First-principles data

amorphous In-Zn oxide (In:Zn = 1:1), Zn atom (bonded to 4 O at 1.88 to 2.06 Å), defect-free, quenched sample 4 / r²SCAN (remark: such values missed their lab check; a learned potential made the glass) / quadrupole coupling C_Q of ⁶⁷Zn: -30.8 MHz / field-gradient asymmetry η: 0.18
Pca2_1 ZrO2:(Gd,Ga) with 6.25% Gd and 6.25% Ga on the cation sublattice and 3.12% charge-compensating V_O on the O sublattice, stress-free, one quasi-random Zr28Gd2Ga2O62 cell, single domain, axis 1 the long one and 3 along the polarization as counted from fluorite / r²SCAN (remark: not checked against measurements; functionals disagree widely) / piezoelectric constant e33: -0.15 C/m²
gaseous OPh, name: phenoxyl radical / binary-encounter-Bethe (BEB) theory on Hartree-Fock orbitals with an ωB97M-V threshold (remark: not checked against measurements) / total electron-impact ionization cross section at 70 eV: 12.6 Å² / total electron-impact ionization cross section at 100 eV: 12.5 Å² / total electron-impact ionization cross section at 200 eV: 10.2 Å² / total electron-impact ionization cross section at 500 eV: 6.12 Å² / total electron-impact ionization cross section at 1000 eV: 3.75 Å²
β-Si3N4(0001) with 6.0 NH2 and 6.0 NH per nm², band of the N-C stretch of CH3 bonded to N (mixed with the C-C stretch of CH3 bonded to C; the 2nd highest in wavenumber of 3 such; one mode per cell) at the reacting site after the step N-H* + Hf(NEtMe)4 → N-Hf(NEtMe)3* + HNEtMe, 1.5 nm² cell / PBEsol (remark: the product may have lower forms) / mean length of the stretching bonds: 1.447 Å
glassy HfO2, reaction Hf-O + H2O → Hf-OH + H-O of one molecule with one Hf-O bond, at one 2.2 Å bond picked as typical, with the attacked Hf bonded to 6 O, and the leaving O to 4 Hf at angles of 99°, 102° and 105° to the bond / rev-vdW-DF2 on r2SCAN+rVV10 geometries (remark: barely checked against measurements; a learned potential made the glass; other bonds change too; probably about 0.2 eV too low, to judge by coupled cluster on molecules; the search is unsure in glasses with a metal; the attacked bond doesn't fully break; a higher saddle may lie on the way) / transition-state energy (relative to the free gas and the empty glass): 1.76 eV
the gas-phase dissociative ionization e⁻ + AlCpCl2 → AlCl2 + Cp⁺ + 2 e⁻ / r2SCAN-D4//ωB97X-D3(BJ) (remark: not checked against measurements) / thermochemical threshold energy at 0 K: 11.44 eV
amorphous indium gallium oxide with an atomic In:Ga ratio of 1:5, H atom (neighbours Ga at 1.57 Å (which has 3 O); nearest O at 2.66 and 2.73 Å) at an O vacancy holding one H (charge 0; as H on metal; the missing O was bonded to 1 In and 2 Ga; nearest metals Ga at 1.9 Å, In at 2.1 Å, Ga at 2.1 Å, Ga at 3.1 Å and Ga at 3.6 Å) / r²SCAN (remark: a learned potential made the glass; this form is never the stable one in HSE06) / net s spin on the atom (in its PAW sphere): 0.018 electrons
polar Pca2₁ phase of ZrO2 with 6.25 cat.% Ce, (111) film at -1% biaxial strain, one quasi-random Zr30Ce2O64 cell, uniform polarization reversal with the polar and spacer layers swapping roles / PBEsol (remark: not checked against measurements) / switching barrier: 28.1 meV per formula unit / energy of the reversed state relative to the start, with the dopants left in place: 0.0 meV per formula unit / spontaneous polarization (half the charge switched along c): 52.9 μC/cm²